First-principles data

Within r2SCAN+rVV10, the (110) surface of La5Zn2O2 (Ima2) is found to have a surface energy σ of 1.02 J/m^2.
The (11-20) surface of ScIr3B2 (scandium iridium boride) (P6/mmm) was studied in DFT-r2SCAN, where its surface energy σ equals 2.08 J/m^2.
nickel metasilicate(010) (C2/c) was studied in DFT-r2SCAN, where its surface energy σ equals 1.20 J/m^2.
The (120) surface of BaSr3Ti4O12 (barium strontium titanium oxide) (Pmm2) was studied in DFT-r2SCAN, where its surface energy σ equals 1.15 J/m^2.
Within r2SCAN+rVV10, the (102) surface of Mg2CdZnS4 (I-42m) is found to have a surface energy σ of 0.70 J/m^2.
Within DFT-r2SCAN, the (210) surface of TiVP (Pnma) is found to have a surface energy σ of 2.15 J/m^2.
The (112) surface of LaRhGe3 (lanthanum rhodium germanide) (I4mm) was studied in DFT-PBEsol, where its surface energy σ equals 1.14 J/m^2.
Zn8Ge3Si4CP16(105) (I-4) was studied in DFT-r2SCAN, where its surface energy σ equals 0.97 J/m^2.
Within r2SCAN+rVV10, the (011) surface of AgZnGaSe3 (silver zinc gallium selenide) (C222_1) is found to have a surface energy σ of 0.48 J/m^2.
InSbSe(0001) (R-3m) was studied in r2SCAN+rVV10 (remark: perhaps lowered by a distortion), where its surface energy σ equals 0.17 J/m^2.
Within r2SCAN+rVV10, Rb3Bi2I6Br3(310) (P2_1/c) is found to have a surface energy σ of 0.20 J/m^2.
Within DFT-r2SCAN, the (24-1) surface of Pd4B (C2/c) is found to have a surface energy σ of 1.55 J/m^2.
Within DFT-r2SCAN, the (012) surface of K2PdO2 (Immm) is found to have a surface energy σ of 0.68 J/m^2.
The (100) surface of Rh17S15 (rhodium sulfide) (Pm-3m) was studied in DFT-r2SCAN, where its surface energy σ equals 1.15 J/m^2.
Within r2SCAN+rVV10, the (01-12) surface of In6SnBr8 (R-3) is found to have a surface energy σ of 0.19 J/m^2.
Within RPBE, zincblende gallium bismuthide(110) (F-43m) is found to have a surface energy σ of 0.23 J/m^2.
The (101) surface of In2GeS (I-42d) was studied in r2SCAN+rVV10, where its surface energy σ equals 0.74 J/m^2.
Within DFT-PBEsol, the (101) surface of TmCoGe (thulium cobalt germanide) (Pnma) (spin-restricted) is found to have a surface energy σ of 1.34 J/m^2.
Within DFT-r2SCAN, Cu2SnSe2S(001) (Cmc2_1) is found to have a surface energy σ of 0.29 J/m^2.
Within DFT-r2SCAN, the (2-1-13) surface of Fe8Al intermetallic (R-3) is found to have a surface energy σ of 2.43 J/m^2.
Within DFT-r2SCAN, the (101) surface of Ba15SrCu32O32 (barium strontium copper oxide) (I-4m2) is found to have a surface energy σ of 0.85 J/m^2.
The (010) surface of AlTaO4 (P2/c) was studied in DFT-r2SCAN, where its surface energy σ equals 1.17 J/m^2.
The (11-21) surface of TmCo6Si4 (thulium cobalt silicide) (P-6m2) was studied in DFT-r2SCAN, where its surface energy σ equals 2.26 J/m^2.
Within DFT-r2SCAN, Fe2P-type Pt2Ge(20-21) is found to have a surface energy σ of 1.24 J/m^2.
Within DFT-r2SCAN, orthorhombic gadolinium chromite(301) (remark: may be polar) is found to have a surface energy σ of 1.80 J/m^2.
The (10-11) surface of LiNbTeO6 (R3) was studied in DFT-r2SCAN (remark: may be polar), where its surface energy σ equals 1.44 J/m^2.
Within DFT-r2SCAN, the (01-11) surface of Sc2Cu17 (R-3m) is found to have a surface energy σ of 1.55 J/m^2.
Within DFT-r2SCAN, the (01-12) surface of Ba6PtTi5O18 (barium platinum titanium oxide) (P3m1) (remark: may be polar) is found to have a surface energy σ of 1.29 J/m^2.
The (100) surface of Ga16Al16As31P (Fmm2) was studied in DFT-r2SCAN, where its surface energy σ equals 0.79 J/m^2.
Within DFT-r2SCAN, Ca2MgGe2O7(001) (P-42_1m) is found to have a surface energy σ of 0.96 J/m^2.
Within DFT-r2SCAN, the (11-20) surface of Ta3MnFe8 intermetallic (R3m) is found to have a surface energy σ of 2.82 J/m^2.
The (113) surface of Ga2SiTe (P-4m2) was studied in r2SCAN+rVV10, where its surface energy σ equals 0.85 J/m^2.